In4Al2N4AsP (space group Cm) / r2SCAN / excess enthalpy over a mechanical mixture of Cm In2AlN2P and Cm In2AlN2As 2.214 meV per atom